DFT results

- PdSb2 (Pa-3), -3% uniaxial strain along [110], other dimensions held: PBEsol average distance from each atom to its closest neighbor 2.638 Å, shortest Pd–neighbor distance in the first coordination shell 2.628 Å, largest Pd–ligand distance in the first coordination shell 2.662 Å